Relaxed structures from a DFT study of these cases:
- a 2-atom Mn cluster on α-cristobalite SiO2(101) with 2.4 OSiMe3 and 2.4 OH per nm²
- a single Mn adatom on α-cristobalite SiO2(101) with 2.4 OSiMe3 and 2.4 OH per nm²
- a 3-atom Mn cluster on α-cristobalite SiO2(101) with 2.4 OSiMe3 and 2.4 OH per nm²
- a 4-atom Mn cluster on α-cristobalite SiO2(101) with 2.4 OSiMe3 and 2.4 OH per nm²
- a 5-atom Mn cluster on α-cristobalite SiO2(101) with 2.4 OSiMe3 and 2.4 OH per nm²
- a 6-atom Mn cluster on α-cristobalite SiO2(101) with 2.4 OSiMe3 and 2.4 OH per nm²

They can include metastable forms and reference structures, such as a clean host or a free molecule. Learned potentials proposed many of the starting structures, and made any amorphous part.

A slab (C12H48Mn3O64Si36, net moment 15 μB), relaxed in r2SCAN+rVV10 with the first 40 atoms held:
163
Lattice="12.8567 0 0 -2.0524 12.6918 0 0 0 30.6" pbc="T T F"
H 7.08 2.814 2
H 3.353 5.987 2
H -0.375 9.16 2
H 8.755 12.333 2
H 1.73 0.184 2.474
H 10.859 3.357 2.474
H 7.132 6.53 2.474
H 3.405 9.703 2.474
O 5.86 1.102 3.332
O 2.133 4.275 3.332
O 11.262 7.448 3.332
O 7.535 10.621 3.332
Si 6.589 2.542 3.355
Si 2.862 5.715 3.355
Si -0.866 8.888 3.355
Si 8.264 12.061 3.355
Si 2.254 0.294 3.843
O 9.266 0.518 3.774
Si 11.383 3.467 3.843
O 5.539 3.691 3.774
Si 7.656 6.64 3.843
O 1.812 6.864 3.774
Si 3.929 9.813 3.843
O 10.942 10.037 3.774
O 0 2.816 3.898
O 9.129 5.989 3.898
O 5.402 9.162 3.898
O 1.675 12.335 3.898
Si 5.232 0.017 4.345
O 2.383 1.84 4.29
Si 1.505 3.19 4.345
O 11.512 5.013 4.29
Si 10.634 6.363 4.345
O 7.785 8.186 4.29
Si 6.907 9.536 4.345
O 4.058 11.358 4.29
O 7.806 2.577 4.414
O 4.078 5.75 4.414
O 0.351 8.923 4.414
O 9.48 12.096 4.414
Si 9.103 1.725 4.833
Si 5.376 4.891 4.848
Si 1.65 8.065 4.843
O 10.413 2.669 4.866
O 6.682 5.844 4.865
O 2.953 9.021 4.867
Si 10.776 11.236 4.851
O -0.772 12.186 4.867
O 5.28 0.652 5.829
O 1.552 3.805 5.843
O 10.695 6.995 5.829
O 6.9 10.131 5.861
O 8.868 1.135 6.308
O 5.17 4.288 6.329
O 1.454 7.462 6.325
O 10.566 10.652 6.342
O 9.529 5.099 7.192
O 2.092 11.448 7.221
Si 4.817 0.231 7.311
O 0.462 1.901 7.264
Si 1.103 3.383 7.336
Si 10.206 6.564 7.305
O 5.808 8.261 7.331
Si 6.467 9.733 7.376
O 11.071 0.589 7.655
Si 9.584 1.2 7.748
O 7.339 3.735 7.762
Si 5.839 4.334 7.8
O 3.602 6.911 7.807
Si 2.11 7.508 7.799
O 9.11 7.622 7.83
O -0.142 10.13 7.788
Si -1.658 10.697 7.829
O 3.699 1.256 7.857
O -0.01 4.415 7.887
O 5.394 10.788 7.98
Si 1.37 10.426 8.233
O 6.066 0.27 8.323
Si 12.529 0.912 8.276
O 9.694 2.716 8.312
Si 8.838 4.088 8.255
O 11.452 6.58 8.33
O 2.18 9.042 8.336
O 2.353 3.439 8.356
O 5.934 5.848 8.358
Si 5.089 7.235 8.365
O 7.745 9.782 8.364
O -1.574 12.208 8.405
O 8.695 0.315 8.746
O 4.946 3.423 8.787
Si -0.139 5.714 8.844
O 1.193 6.629 8.783
O 10.326 9.772 8.814
Si 3.599 2.532 8.853
Si 8.981 8.866 8.859
Si 5.291 12.133 8.874
O 12.437 1.539 9.766
O 8.887 4.715 9.75
O 1.46 11.034 9.773
H 12.08 2.425 9.878
H 8.342 5.485 9.943
O 5.132 7.823 9.859
H 1.056 11.89 9.975
O 3.371 1.975 10.344
O 8.765 8.287 10.334
O -0.337 5.235 10.364
H 4.365 8.191 10.37
H 7.615 2.344 10.479
O 5.104 11.873 10.455
H -0.035 8.202 10.651
H 11.071 8.059 10.84
H 9.943 0.787 11.04
H 5.973 1.912 10.955
H 3.407 4.998 11.035
H 6.642 10.08 11.056
H 6.616 6.249 11.162
C 7.013 1.915 11.284
C -0.833 7.878 11.331
Mn 2.58 9.992 11.384
H 0.744 3.326 11.513
H 4.942 4.278 11.529
Si 7.626 0.206 11.707
Si 3.115 2.663 11.85
C 3.883 4.36 11.787
Si -0.518 6.1 11.783
Si 8.032 8.172 11.822
C 9.478 0.299 11.898
H 0.894 1.643 12.016
C 7.291 6.472 11.992
C 6.738 9.492 11.967
H 7.905 12.022 12.033
H 7.099 2.592 12.14
H 10.107 5.113 12.098
H 8.032 5.676 12.09
H 1.857 6.54 12.099
C 1.287 2.65 12.175
H -0.774 8.521 12.213
H 5.747 9.061 12.153
H 3.817 4.878 12.749
C 11.011 5.186 12.706
C 1.073 6.122 12.746
H 9.705 0.905 12.781
H 6.97 10.164 12.795
H 11.361 4.166 12.89
H 6.677 6.45 12.899
H 3.64 0.555 13.027
Mn 3.612 8.049 13.047
H 9.775 9.441 13.035
C 3.926 1.606 13.141
H 5.013 1.667 13.118
H 1.411 5.158 13.117
H 3.694 12.135 13.114
H 1.075 2.932 13.209
H 10.057 7.708 13.225
C 9.286 8.473 13.163
C 4.779 12.222 13.248
H 5.161 11.23 13.494
H 0.951 6.795 13.602
H 10.758 5.63 13.67
Mn 1.914 10.13 14.008
H 7.007 0.185 14.105
H 3.596 1.928 14.133
H 8.759 8.494 14.122

A slab (C12H48Mn3O64Si36, net moment 15 μB), relaxed in r2SCAN+rVV10 with the first 40 atoms held:
163
Lattice="12.8567 0 0 -2.0524 12.6918 0 0 0 30.6" pbc="T T F"
H 7.08 2.814 2
H 3.353 5.987 2
H -0.375 9.16 2
H 8.755 12.333 2
H 1.73 0.184 2.474
H 10.859 3.357 2.474
H 7.132 6.53 2.474
H 3.405 9.703 2.474
O 5.86 1.102 3.332
O 2.133 4.275 3.332
O 11.262 7.448 3.332
O 7.535 10.621 3.332
Si 6.589 2.542 3.355
Si 2.862 5.715 3.355
Si -0.866 8.888 3.355
Si 8.264 12.061 3.355
Si 2.254 0.294 3.843
O 9.266 0.518 3.774
Si 11.383 3.467 3.843
O 5.539 3.691 3.774
Si 7.656 6.64 3.843
O 1.812 6.864 3.774
Si 3.929 9.813 3.843
O 10.942 10.037 3.774
O 0 2.816 3.898
O 9.129 5.989 3.898
O 5.402 9.162 3.898
O 1.675 12.335 3.898
Si 5.232 0.017 4.345
O 2.383 1.84 4.29
Si 1.505 3.19 4.345
O 11.512 5.013 4.29
Si 10.634 6.363 4.345
O 7.785 8.186 4.29
Si 6.907 9.536 4.345
O 4.058 11.358 4.29
O 7.806 2.577 4.414
O 4.078 5.75 4.414
O 0.351 8.923 4.414
O 9.48 12.096 4.414
Si 9.104 1.723 4.837
Si 5.376 4.893 4.845
Si 1.649 8.069 4.838
O 10.412 2.671 4.866
O 6.682 5.844 4.865
O 2.957 9.015 4.864
Si 10.78 11.233 4.851
O -0.778 12.196 4.867
O 5.252 0.624 5.843
O 1.521 3.813 5.846
O 10.672 6.999 5.83
O 6.942 10.164 5.838
O 8.9 1.131 6.319
O 5.176 4.296 6.329
O 1.424 7.471 6.313
O 10.613 10.616 6.337
O 9.644 5.063 7.243
O 5.883 8.228 7.231
Si 4.834 0.19 7.346
O 0.52 1.907 7.31
Si 10.269 6.553 7.327
Si 6.508 9.714 7.327
O 2.129 11.406 7.281
Si 1.154 3.398 7.363
O 3.65 6.913 7.619
O 11.109 0.624 7.69
O 7.392 3.784 7.686
Si 2.16 7.516 7.747
Si 9.591 1.174 7.772
Si 5.88 4.335 7.782
O -0.091 10.069 7.837
Si -1.597 10.635 7.821
O 3.749 1.236 7.923
O 9.157 7.561 7.92
O 5.397 10.722 7.924
O 0.037 4.376 8.006
Si 5.108 7.228 8.242
O 6.14 0.252 8.293
Si 12.591 0.874 8.251
O 2.451 3.457 8.312
Si 8.869 4.079 8.27
O 11.566 6.607 8.28
O 2.253 9.019 8.33
O 7.778 9.759 8.318
O 9.666 2.675 8.369
O 5.936 5.847 8.366
Si 1.415 10.411 8.35
O -1.535 12.167 8.361
O 8.746 0.217 8.74
O 1.313 6.586 8.747
O 5.038 3.396 8.777
O 10.34 9.757 8.81
Si 5.319 12.056 8.842
Si 3.668 2.541 8.87
Si -0.059 5.745 8.872
Si 8.994 8.859 8.88
O 5.02 7.842 9.739
O 12.597 1.375 9.828
O 8.859 4.689 9.77
O 1.506 11.066 9.813
H 8.41 5.526 9.924
H 4.614 8.707 9.858
H 12.205 2.22 10.08
H -0.167 8.494 10.238
O 3.416 2.127 10.399
O -0.272 5.432 10.437
O 8.694 8.367 10.37
H 0.738 11.289 10.391
O 5.13 11.661 10.384
H 7.711 2.049 10.603
H 11.07 8.133 10.829
H 5.992 1.761 10.89
H 3.971 5.154 11.001
C -0.736 8.154 11.108
C 6.987 1.662 11.327
H 2.286 7.042 11.306
Mn -1.633 12.466 11.296
H 9.826 0.136 11.444
H 1.012 3.755 11.435
H 6.33 9.849 11.434
H 5.368 4.194 11.491
H 7.069 6.007 11.661
Si -0.099 6.517 11.707
C 4.341 4.458 11.757
Si 5.34 12.587 11.762
Si 3.32 2.903 11.869
Si 8.139 8.21 11.927
H -0.614 8.923 11.88
H 8.773 5.779 12.096
H 5.683 8.333 12.052
H 7.044 2.31 12.206
C 1.521 3.201 12.225
C 1.684 6.762 12.173
C 6.497 9.051 12.158
C 7.892 6.397 12.268
C 7.131 12.546 12.283
H 1.005 2.239 12.36
H 2.142 5.891 12.638
H 7.463 11.573 12.647
H 3.177 11.831 12.644
H 4.369 4.991 12.711
H 9.694 9.961 12.722
H 10.729 5.734 12.893
H 1.739 7.59 12.888
C 4.204 11.835 13.021
H 9.358 0.583 13.08
H 3.498 0.806 13.143
C 11.788 5.828 13.134
C 9.398 8.965 13.075
Mn 0.089 11.163 13.051
H 5.04 1.663 13.197
C 3.961 1.797 13.215
H 1.4 3.752 13.161
H 10.303 8.365 13.163
H 6.44 9.485 13.159
H 4.485 10.798 13.211
H 7.596 6.266 13.313
H -0.703 4.838 13.411
H -0.979 6.475 14.01
H 4.213 12.368 13.974
Mn 10.685 12.556 13.987
H 8.972 9.076 14.075
H 3.685 2.211 14.189

A slab (C12H48Mn3O64Si36, net moment 15 μB), relaxed in r2SCAN+rVV10 with the first 40 atoms held:
163
Lattice="12.8567 0 0 -2.0524 12.6918 0 0 0 30.6" pbc="T T F"
H 7.08 2.814 2
H 3.353 5.987 2
H -0.375 9.16 2
H 8.755 12.333 2
H 1.73 0.184 2.474
H 10.859 3.357 2.474
H 7.132 6.53 2.474
H 3.405 9.703 2.474
O 5.86 1.102 3.332
O 2.133 4.275 3.332
O 11.262 7.448 3.332
O 7.535 10.621 3.332
Si 6.589 2.542 3.355
Si 2.862 5.715 3.355
Si -0.866 8.888 3.355
Si 8.264 12.061 3.355
Si 2.254 0.294 3.843
O 9.266 0.518 3.774
Si 11.383 3.467 3.843
O 5.539 3.691 3.774
Si 7.656 6.64 3.843
O 1.812 6.864 3.774
Si 3.929 9.813 3.843
O 10.942 10.037 3.774
O 0 2.816 3.898
O 9.129 5.989 3.898
O 5.402 9.162 3.898
O 1.675 12.335 3.898
Si 5.232 0.017 4.345
O 2.383 1.84 4.29
Si 1.505 3.19 4.345
O 11.512 5.013 4.29
Si 10.634 6.363 4.345
O 7.785 8.186 4.29
Si 6.907 9.536 4.345
O 4.058 11.358 4.29
O 7.806 2.577 4.414
O 4.078 5.75 4.414
O 0.351 8.923 4.414
O 9.48 12.096 4.414
Si 9.104 1.722 4.837
Si 5.376 4.891 4.848
Si 1.649 8.069 4.838
O 10.41 2.671 4.866
O 6.681 5.845 4.866
O 2.957 9.016 4.865
Si 10.778 11.235 4.854
O -0.774 12.191 4.865
O 5.282 0.635 5.837
O 10.674 7.001 5.827
O 6.943 10.15 5.845
O 1.517 3.801 5.851
O 8.884 1.123 6.314
O 5.179 4.296 6.335
O 1.427 7.487 6.322
O 10.589 10.641 6.345
O 9.626 5.064 7.231
O 2.139 11.405 7.242
Si 4.853 0.186 7.326
O 0.502 1.885 7.31
Si 10.259 6.55 7.318
O 5.898 8.222 7.266
Si 6.524 9.709 7.342
Si 1.132 3.37 7.362
O 11.104 0.585 7.649
O 3.645 6.942 7.642
O 7.382 3.776 7.717
Si 9.604 1.161 7.755
Si 5.868 4.325 7.798
Si 2.147 7.525 7.762
O -0.097 10.105 7.776
Si -1.609 10.669 7.824
O 3.748 1.213 7.896
O 9.148 7.562 7.903
O 5.412 10.719 7.939
O 0.031 4.372 8.001
O 6.131 0.232 8.308
Si 12.557 0.882 8.297
O 9.682 2.67 8.338
O 2.434 3.434 8.315
Si 8.876 4.066 8.264
O 11.555 6.606 8.273
Si 5.107 7.227 8.267
O 7.792 9.759 8.336
Si 1.4 10.422 8.301
O 5.911 5.833 8.391
O 2.214 9.025 8.37
O -1.549 12.179 8.407
O 8.741 0.234 8.742
O 5.016 3.38 8.785
O 1.301 6.584 8.751
O 10.365 9.741 8.805
Si 3.652 2.514 8.852
Si -0.072 5.741 8.861
Si 9.017 8.853 8.875
Si 5.33 12.056 8.851
O 12.452 1.479 9.802
O 8.897 4.669 9.768
O 5.021 7.832 9.771
O 1.435 11.051 9.796
H 12.066 2.352 9.92
H 8.448 5.503 9.936
H 4.648 8.711 9.888
H 1.076 11.935 9.929
O 3.398 2.01 10.355
O -0.305 5.441 10.424
O 8.75 8.339 10.366
H 0.078 8.549 10.397
O 5.148 11.668 10.398
H 7.689 2.107 10.721
H 11.252 8.271 10.842
H 5.989 1.703 10.967
H 3.986 4.943 11.248
C -0.579 8.199 11.197
H 2.347 6.794 11.344
H 9.883 0.237 11.35
C 6.982 1.64 11.413
H 0.978 3.682 11.409
H 6.42 9.865 11.383
H 7.007 6.014 11.578
Si -0.092 6.482 11.715
H 5.312 3.922 11.8
Si 5.425 12.573 11.777
Si 3.201 2.659 11.878
Si 8.168 8.167 11.907
C 4.268 4.184 11.981
H -0.462 8.898 12.03
H 0.837 2.047 12.053
C 1.392 2.984 12.137
H 8.676 5.698 12.094
H 5.721 8.399 12.06
C 6.567 9.084 12.13
C 7.822 6.364 12.22
C 1.706 6.554 12.196
C 7.24 12.575 12.199
H 6.985 2.242 12.326
H 7.621 11.598 12.493
H 2.067 5.63 12.647
H 10.685 5.746 12.831
H 9.721 9.86 12.823
H 3.347 11.707 12.774
H 3.271 0.424 12.931
H 1.831 7.363 12.931
H 9.472 0.572 13.03
H 4.205 4.641 12.975
H 4.816 1.253 13.141
C 3.737 1.394 13.126
H 1.22 3.388 13.139
C 11.74 5.795 13.103
H 10.337 8.24 13.142
C 9.431 8.842 13.096
H 6.544 9.551 13.117
C 4.386 11.781 13.1
H 12.064 4.781 13.348
H 7.471 6.253 13.252
H 4.733 10.769 13.314
H -1.029 6.403 14.008
H 4.407 12.347 14.034
H 3.428 1.711 14.126
H 9.002 8.877 14.101
Mn 4.304 7.281 14.721
Mn 2.144 8.977 15.18
Mn 1.922 6.248 15.703

A slab (C12H48Mn3O64Si36, net moment 15 μB), relaxed in r2SCAN+rVV10 with the first 40 atoms held:
163
Lattice="12.8567 0 0 -2.0524 12.6918 0 0 0 30.6" pbc="T T F"
H 7.08 2.814 2
H 3.353 5.987 2
H -0.375 9.16 2
H 8.755 12.333 2
H 1.73 0.184 2.474
H 10.859 3.357 2.474
H 7.132 6.53 2.474
H 3.405 9.703 2.474
O 5.86 1.102 3.332
O 2.133 4.275 3.332
O 11.262 7.448 3.332
O 7.535 10.621 3.332
Si 6.589 2.542 3.355
Si 2.862 5.715 3.355
Si -0.866 8.888 3.355
Si 8.264 12.061 3.355
Si 2.254 0.294 3.843
O 9.266 0.518 3.774
Si 11.383 3.467 3.843
O 5.539 3.691 3.774
Si 7.656 6.64 3.843
O 1.812 6.864 3.774
Si 3.929 9.813 3.843
O 10.942 10.037 3.774
O 0 2.816 3.898
O 9.129 5.989 3.898
O 5.402 9.162 3.898
O 1.675 12.335 3.898
Si 5.232 0.017 4.345
O 2.383 1.84 4.29
Si 1.505 3.19 4.345
O 11.512 5.013 4.29
Si 10.634 6.363 4.345
O 7.785 8.186 4.29
Si 6.907 9.536 4.345
O 4.058 11.358 4.29
O 7.806 2.577 4.414
O 4.078 5.75 4.414
O 0.351 8.923 4.414
O 9.48 12.096 4.414
Si 9.103 1.723 4.834
Si 5.377 4.892 4.848
Si 1.649 8.069 4.84
O 10.411 2.671 4.866
O 6.681 5.845 4.865
O 2.957 9.016 4.865
Si 10.778 11.235 4.855
O -0.774 12.191 4.865
O 5.279 0.639 5.833
O 10.675 7 5.828
O 6.936 10.152 5.846
O 1.521 3.8 5.85
O 8.878 1.121 6.308
O 5.185 4.297 6.336
O 1.433 7.487 6.326
O 10.588 10.642 6.345
O 9.61 5.077 7.231
O 2.121 11.42 7.247
Si 4.839 0.2 7.321
O 0.488 1.898 7.32
Si 10.249 6.56 7.321
O 5.878 8.235 7.269
Si 6.512 9.719 7.343
Si 1.123 3.382 7.362
O 11.097 0.575 7.638
Si 9.603 1.165 7.745
O 7.379 3.773 7.739
O 3.636 6.943 7.676
Si 5.868 4.332 7.802
Si 2.14 7.534 7.775
O -0.106 10.105 7.785
Si -1.616 10.673 7.828
O 3.737 1.236 7.878
O 9.139 7.579 7.895
O 5.403 10.735 7.939
O 0.025 4.397 7.979
O 6.116 0.25 8.303
Si 12.544 0.884 8.295
O 9.695 2.675 8.319
O 2.418 3.446 8.324
Si 8.879 4.068 8.266
O 11.537 6.613 8.288
Si 5.106 7.234 8.279
O 7.777 9.769 8.341
Si 1.391 10.431 8.306
O 5.919 5.843 8.386
O 2.215 9.039 8.368
O -1.552 12.186 8.403
O 8.731 0.251 8.737
Si 3.641 2.527 8.848
O 5.002 3.398 8.789
O 1.281 6.609 8.768
O 10.351 9.754 8.811
Si 5.317 12.077 8.842
Si -0.083 5.749 8.866
Si 9.004 8.862 8.877
O 12.417 1.47 9.803
O 8.921 4.655 9.776
O 5.05 7.833 9.786
O 1.426 11.059 9.801
H 12.047 2.35 9.921
H 4.651 8.699 9.918
H 1.069 11.943 9.935
H 8.427 5.456 9.973
O 3.395 2.003 10.346
O -0.309 5.404 10.418
O 8.735 8.35 10.367
O 5.13 11.711 10.396
H 0.048 8.495 10.529
H 7.663 2.179 10.654
H 11.193 8.206 10.849
H 5.978 1.754 10.958
H 9.903 0.329 11.185
H 3.871 4.948 11.244
H 6.825 6.081 11.329
C -0.663 8.122 11.271
H 6.43 9.913 11.316
C 6.986 1.709 11.372
H 0.925 3.618 11.39
H 2.239 6.756 11.614
Si 5.457 12.651 11.737
H 5.235 3.968 11.781
Si -0.202 6.39 11.766
Si 3.165 2.644 11.868
Si 8.084 8.136 11.876
H 0.823 1.958 11.975
C 4.185 4.199 11.975
C 1.345 2.91 12.105
H 8.391 5.633 12.053
C 7.575 6.356 12.079
H -0.604 8.796 12.13
C 6.571 9.189 12.118
C 7.296 12.675 12.061
H 5.672 8.573 12.169
H 7.009 2.317 12.281
C 1.544 6.461 12.403
H 7.701 11.708 12.363
H 10.502 5.553 12.66
H 1.886 5.518 12.824
H 3.451 11.775 12.849
H 3.322 0.399 12.887
H 9.544 0.704 12.87
H 4.119 4.658 12.964
C 11.531 5.602 13.021
H 9.705 9.652 12.961
C 3.732 1.387 13.112
H 1.131 3.271 13.115
H 7.085 6.25 13.052
C 9.351 8.633 13.144
H 6.659 9.738 13.058
C 4.497 11.898 13.137
H 4.816 1.302 13.155
H 11.861 4.575 13.207
H 1.602 7.22 13.19
H 10.218 7.976 13.166
H 4.883 10.913 13.398
H 11.535 6.131 13.976
H 4.527 12.522 14.034
H 3.379 1.666 14.108
H 8.893 8.623 14.137
Mn 12.168 0.275 14.208
Mn 10.387 2.209 15.11
Mn 7.791 12.21 15.54

A slab (C12H48Mn3O64Si36, net moment 15 μB), relaxed in r2SCAN+rVV10 with the first 40 atoms held:
163
Lattice="12.8567 0 0 -2.0524 12.6918 0 0 0 30.6" pbc="T T F"
H 7.08 2.814 2
H 3.353 5.987 2
H -0.375 9.16 2
H 8.755 12.333 2
H 1.73 0.184 2.474
H 10.859 3.357 2.474
H 7.132 6.53 2.474
H 3.405 9.703 2.474
O 5.86 1.102 3.332
O 2.133 4.275 3.332
O 11.262 7.448 3.332
O 7.535 10.621 3.332
Si 6.589 2.542 3.355
Si 2.862 5.715 3.355
Si -0.866 8.888 3.355
Si 8.264 12.061 3.355
Si 2.254 0.294 3.843
O 9.266 0.518 3.774
Si 11.383 3.467 3.843
O 5.539 3.691 3.774
Si 7.656 6.64 3.843
O 1.812 6.864 3.774
Si 3.929 9.813 3.843
O 10.942 10.037 3.774
O 0 2.816 3.898
O 9.129 5.989 3.898
O 5.402 9.162 3.898
O 1.675 12.335 3.898
Si 5.232 0.017 4.345
O 2.383 1.84 4.29
Si 1.505 3.19 4.345
O 11.512 5.013 4.29
Si 10.634 6.363 4.345
O 7.785 8.186 4.29
Si 6.907 9.536 4.345
O 4.058 11.358 4.29
O 7.806 2.577 4.414
O 4.078 5.75 4.414
O 0.351 8.923 4.414
O 9.48 12.096 4.414
Si 9.103 1.725 4.833
Si 5.376 4.891 4.848
Si 1.65 8.065 4.841
O 10.413 2.669 4.866
O 6.681 5.844 4.865
O 2.953 9.021 4.867
Si 10.777 11.237 4.851
O -0.772 12.187 4.867
O 5.28 0.65 5.83
O 1.549 3.805 5.843
O 10.698 6.993 5.829
O 6.899 10.134 5.861
O 8.87 1.139 6.31
O 5.171 4.286 6.328
O 1.453 7.464 6.324
O 10.568 10.651 6.342
O 9.534 5.098 7.195
O 2.09 11.45 7.222
Si 4.82 0.232 7.314
O 0.463 1.902 7.267
Si 1.103 3.384 7.338
Si 10.21 6.563 7.306
O 5.805 8.262 7.319
Si 6.466 9.734 7.374
O 11.072 0.595 7.651
Si 9.583 1.203 7.751
O 7.341 3.736 7.755
Si 5.842 4.336 7.799
O 3.603 6.914 7.799
Si 2.112 7.51 7.797
O 9.113 7.622 7.821
O -0.143 10.131 7.793
Si -1.659 10.697 7.83
O 3.704 1.26 7.858
O -0.01 4.416 7.89
O 5.394 10.786 7.983
Si 1.37 10.428 8.235
O 6.07 0.266 8.324
Si 12.528 0.914 8.278
O 9.69 2.718 8.317
Si 8.837 4.091 8.258
O 5.938 5.853 8.347
O 11.458 6.582 8.327
O 2.181 9.045 8.331
O 2.358 3.442 8.351
Si 5.091 7.238 8.357
O 7.746 9.777 8.36
O -1.577 12.209 8.402
O 8.697 0.312 8.745
O 4.947 3.428 8.785
Si -0.136 5.716 8.847
O 1.197 6.629 8.778
O 10.322 9.771 8.812
Si 3.602 2.535 8.853
Si 8.981 8.861 8.856
Si 5.293 12.129 8.88
O 12.436 1.536 9.77
O 8.878 4.721 9.753
O 1.467 11.031 9.776
H 12.067 2.417 9.886
H 8.357 5.511 9.931
O 5.135 7.825 9.851
H 1.066 11.887 9.984
O 3.37 1.985 10.346
O 8.766 8.27 10.327
O -0.334 5.248 10.371
H 4.369 8.181 10.372
H 7.58 2.344 10.457
O 5.108 11.875 10.462
H -0.013 8.214 10.624
H 11.093 8.084 10.825
H 5.941 1.907 10.937
H 9.949 0.686 11.034
H 3.415 5.012 11.033
H 6.892 10.265 11.124
H 6.602 6.297 11.222
C 6.981 1.921 11.267
C -0.808 7.903 11.312
Mn 2.586 9.974 11.38
H 0.744 3.352 11.502
H 4.946 4.284 11.525
Si 7.604 0.221 11.711
Si 3.111 2.679 11.847
C 3.888 4.372 11.785
Si -0.502 6.128 11.782
Si 8.05 8.207 11.827
C 9.45 0.344 11.942
H 5.759 9.187 11.897
C 6.788 9.558 11.947
H 0.884 1.671 12.014
C 7.292 6.52 12.039
H 7.064 2.608 12.114
H 10.113 5.17 12.113
H 8.027 5.718 12.128
H 1.879 6.558 12.095
C 1.282 2.677 12.168
H -0.74 8.556 12.186
H 7.868 12.106 12.258
H 9.642 1.092 12.718
H 3.825 4.889 12.746
C 11.021 5.235 12.715
C 1.091 6.151 12.742
H 11.361 4.212 12.902
H 6.909 10.104 12.884
H 3.625 0.571 13.03
H 6.694 6.513 12.958
H 9.813 9.492 12.995
C 3.913 1.622 13.145
H 4.999 1.682 13.129
H 1.42 5.187 13.123
Mn 3.692 8.083 13.064
C 9.325 8.525 13.145
H 3.664 12.145 13.106
H 1.07 2.966 13.2
H 10.096 7.761 13.204
C 4.746 12.24 13.247
H 5.135 11.251 13.499
H 0.973 6.832 13.592
H 10.778 5.685 13.679
Mn 1.946 10.131 14.014
H 6.965 0.206 14.105
H 3.576 1.945 14.134
H 8.814 8.561 14.112

A slab (C12H48Mn3O64Si36, net moment 15 μB), relaxed in r2SCAN+rVV10 with the first 40 atoms held:
163
Lattice="12.8567 0 0 -2.0524 12.6918 0 0 0 30.6" pbc="T T F"
H 7.08 2.814 2
H 3.353 5.987 2
H -0.375 9.16 2
H 8.755 12.333 2
H 1.73 0.184 2.474
H 10.859 3.357 2.474
H 7.132 6.53 2.474
H 3.405 9.703 2.474
O 5.86 1.102 3.332
O 2.133 4.275 3.332
O 11.262 7.448 3.332
O 7.535 10.621 3.332
Si 6.589 2.542 3.355
Si 2.862 5.715 3.355
Si -0.866 8.888 3.355
Si 8.264 12.061 3.355
Si 2.254 0.294 3.843
O 9.266 0.518 3.774
Si 11.383 3.467 3.843
O 5.539 3.691 3.774
Si 7.656 6.64 3.843
O 1.812 6.864 3.774
Si 3.929 9.813 3.843
O 10.942 10.037 3.774
O 0 2.816 3.898
O 9.129 5.989 3.898
O 5.402 9.162 3.898
O 1.675 12.335 3.898
Si 5.232 0.017 4.345
O 2.383 1.84 4.29
Si 1.505 3.19 4.345
O 11.512 5.013 4.29
Si 10.634 6.363 4.345
O 7.785 8.186 4.29
Si 6.907 9.536 4.345
O 4.058 11.358 4.29
O 7.806 2.577 4.414
O 4.078 5.75 4.414
O 0.351 8.923 4.414
O 9.48 12.096 4.414
Si 9.103 1.725 4.833
Si 5.376 4.891 4.848
Si 1.65 8.065 4.842
O 10.412 2.67 4.866
O 6.681 5.844 4.865
O 2.953 9.021 4.867
Si 10.777 11.237 4.85
O -0.771 12.187 4.867
O 5.278 0.654 5.827
O 1.554 3.805 5.843
O 10.691 6.994 5.831
O 6.9 10.13 5.861
O 8.871 1.134 6.308
O 5.172 4.291 6.331
O 1.456 7.464 6.326
O 10.566 10.653 6.342
O 9.533 5.098 7.195
O 2.096 11.445 7.214
Si 4.818 0.229 7.309
O 0.463 1.9 7.257
Si 1.105 3.381 7.334
Si 10.208 6.564 7.31
O 5.812 8.255 7.329
Si 6.469 9.729 7.375
O 11.074 0.59 7.651
Si 9.585 1.197 7.749
O 7.34 3.738 7.758
Si 5.84 4.335 7.802
O 3.604 6.918 7.809
Si 2.111 7.51 7.801
O 9.114 7.62 7.84
O -0.142 10.133 7.785
Si -1.658 10.7 7.828
O 3.699 1.25 7.858
O -0.008 4.413 7.884
O 5.391 10.78 7.977
Si 1.37 10.429 8.231
O 6.071 0.267 8.315
Si 12.531 0.915 8.274
O 9.692 2.714 8.309
Si 8.839 4.087 8.255
O 11.46 6.579 8.326
O 2.178 9.045 8.335
O 2.357 3.434 8.353
O 5.931 5.848 8.363
Si 5.091 7.238 8.371
O 7.749 9.781 8.36
O -1.572 12.211 8.401
O 8.696 0.306 8.741
O 4.947 3.417 8.783
Si -0.136 5.71 8.845
O 1.195 6.627 8.781
O 10.327 9.774 8.812
Si 3.601 2.526 8.853
Si 8.983 8.868 8.865
Si 5.292 12.126 8.87
O 12.445 1.548 9.761
O 8.889 4.71 9.752
O 1.465 11.04 9.768
H 12.09 2.435 9.87
O 5.139 7.831 9.862
H 8.326 5.464 9.955
H 1.061 11.896 9.972
O 3.374 1.973 10.346
O 8.77 8.306 10.346
H 7.599 2.336 10.448
O -0.336 5.23 10.364
H 4.374 8.183 10.387
O 5.1 11.868 10.451
H -0.039 8.196 10.671
H 11.065 8.049 10.846
H 5.972 1.91 10.974
H 3.384 4.998 11.027
H 6.499 9.966 11.049
H 9.927 0.927 11.061
H 6.632 6.239 11.13
C 7.021 1.914 11.274
C -0.841 7.866 11.342
Mn 2.598 10.007 11.375
H 0.743 3.312 11.523
H 4.931 4.292 11.504
Si 7.642 0.207 11.69
C 9.5 0.29 11.838
Si 3.119 2.665 11.849
C 3.875 4.367 11.775
Si -0.524 6.087 11.787
Si 8.031 8.166 11.827
H 7.936 12.01 11.773
H 0.906 1.631 12.027
C 7.292 6.463 11.973
C 6.734 9.48 11.994
H 7.133 2.597 12.121
H 10.106 5.085 12.084
H 8.036 5.672 12.081
H 1.844 6.546 12.109
C 1.293 2.64 12.183
H -0.791 8.504 12.228
H 5.793 9.047 12.356
H 3.816 4.888 12.735
C 11.004 5.166 12.7
H 7.046 10.237 12.714
H 9.765 0.73 12.804
C 1.065 6.114 12.752
H 11.361 4.149 12.889
H 6.661 6.433 12.868
H 3.666 0.567 13.036
C 3.945 1.622 13.143
H 5.031 1.691 13.117
H 1.412 5.148 13.111
Mn 3.588 8.055 13.06
H 9.767 9.419 13.066
H 3.731 12.148 13.126
H 1.083 2.922 13.218
H 10.044 7.683 13.241
C 9.275 8.449 13.181
C 4.817 12.233 13.246
H 5.2 11.243 13.497
H 0.938 6.775 13.617
H 10.739 5.608 13.661
Mn 1.904 10.152 13.996
H 7.056 0.204 14.094
H 3.615 1.946 14.134
H 8.741 8.463 14.136
